First-principles data

- adsorbate-free Ta(110), surface Ta atom (bonded to 10 Ta, and to Al of the adsorbate; level with the adsorbate-free surface's top heavy atom) beside the adsorbed product of the step AlCl3 → AlCl2* + Cl*, surface coverage 0.81 nm⁻²: r2SCAN on r2SCAN+rVV10 geometries (remark: the product may have lower forms) ground-state q_Bader(Ta) -0.18 e, QTAIM charge of Ta in the presence of the core hole, including the hole's charge -0.99 e
- amorphous In-Ga-Zn oxide (In:Ga:Zn = 2:3:1), O atom (of a hydroxyl; neighbours Ga at 1.93 Å (which has 5 O), In at 2.14 Å (6 O); H at 0.977 Å; 0.98 Å from the defect) at interstitial H (charge -1; as a hydroxyl; nearest metals In at 2.6 Å, Ga at 2.6 Å, In at 2.7 Å, Ga at 2.8 Å and In at 2.8 Å): LAK ΔSCF on r2SCAN geometries (remark: a learned potential made the glass; metals trap two of the electrons, and in HSE06 such forms are almost never as stable as charge +1; includes a lasting rearrangement of the glass; without the cell's charged background, about 0.2 eV higher per unit of positive charge) XPS chemical shift ΔEb of the O 1s level relative to its mean in the defect-free film 0.55 eV